First-principles data

At the r²SCAN level, the 99Ru Mössbauer spectrum of Y2Ru2Zn3 in #12 shows a Ru IS vs. Ru metal of 0.08 mm/s, a Ru quadrupole coupling constant of 0.54 mm/s, an electric field gradient Vzz at Ru of 7.02 ×10²¹ V/m² and a (Vxx − Vyy)/Vzz at the Ru site of 0.69.
At the r²SCAN level, filled β-Mn-type Mo3Re2C shows a real relative permittivity (n² − k²) at 633 nm of -1.1 and an imaginary part of the dielectric function at 633 nm of 33.